DFT results

Ba2Sr2Ru2O9 [P321] / r²SCAN / highest magnetic moment on any atom: 1.43 μB / saturation magnetisation μ_0M_s: 0.00 T / E(lowest non-FM order) − E(FM): -97 meV per magnetic atom
KVTe2 [P-3m1] / GGA-PBE / highest magnetic moment on any atom: 2.09 μB / saturation magnetisation μ_0M_s: 0.19 T / absolute DOS spin polarization at EF: 99 % / E(lowest non-FM order) − E(FM): 2 meV per magnetic atom
UIrSn [P-62m] / r²SCAN / highest magnetic moment on any atom: 2.26 μB / saturation magnetisation μ_0M_s: 0.00 T / absolute DOS spin polarization at EF: 0.0 % / E(lowest non-FM order) − E(FM): -8 meV per magnetic atom
Fr9Mn2O2F9 [Imm2] / r2SCAN+U / highest magnetic moment on any atom: 4.01 μB / saturation magnetisation μ_0M_s: 0.00 T / E(lowest non-FM order) − E(FM): -50 meV per magnetic atom
Ni12Fe11TiO32 [R-3m] / r2SCAN+U (remark: the magnetic order is undecided) / highest magnetic moment on any atom: 3.93 μB / saturation magnetisation μ_0M_s: 0.08 T / absolute DOS spin polarization at EF: 100 % / E(lowest non-FM order) − E(FM): -156 meV per magnetic atom
UCo4B [P6/mmm] / r²SCAN / highest magnetic moment on any atom: 2.23 μB / saturation magnetisation μ_0M_s: 0.22 T / absolute DOS spin polarization at EF: 61 %
Cs2AgI2Cl4 [I4/mmm] / r2SCAN+rVV10 (remark: the magnetic order is undecided) / highest magnetic moment on any atom: 0.34 μB / saturation magnetisation μ_0M_s: 0.04 T / E(lowest non-FM order) − E(FM): 0.0 meV per magnetic atom
ThUIr2Ge4 [Immm] / GGA-PBE / highest magnetic moment on any atom: 2.24 μB / saturation magnetisation μ_0M_s: 0.00 T / absolute DOS spin polarization at EF: 0.0 % / E(lowest non-FM order) − E(FM): -48 meV per magnetic atom